trigonal NbMoS₃Se (space group P3m1, #156) (at 0.5 GPa) was studied in rev-vdW-DF2, where its density of electronic states g(E) within roughly 0.2 eV on either side of the Fermi level equals 0.469 states/eV per atom.
Within GGA-PBEsol, monoclinic IrCo₃GeSi₃ (space group Pm, #6) is found to have a density of electronic states g(E) within roughly 0.2 eV on either side of the Fermi level of 0.456 states/eV per atom, a spin polarization near the Fermi level of -22.24 % and a maximum spin magnetic moment on a single atom of 0.321 Bohr magnetons.